DFT results

Compound & Theory & Remark & Nearest-neighbour distance to Ag at the foot of the step [angstrom] & Bader atomic charge at the step foot [e] & Absolute Hirshfeld spin moment at the foot of the step [Bohr magnetons] \\
\hline
one Hf adatom at the A step of Ag(111), the step with a square microfacet & r2SCAN+rVV10 & the adatom is metastable, as it's lower once it enters or rearranges the surface & 2.69 & 1.30 & 0.00 \\